DFT results

According to optB88-vdW//rev-vdW-DF2, the formation of OH* and H* from H2O* on the Ru(10-15) slab with Cp preadsorbed at a surface density of 1.8 nm⁻² (surface cell area 1.69 nm²) (remark: the same calculation in rev-vdW-DF2 missed its lab check on clean surfaces' barriers; the clean surface's cell may differ in width) has a ΔEa,app (covered − clean), with gas-phase reference states of 0.25 eV.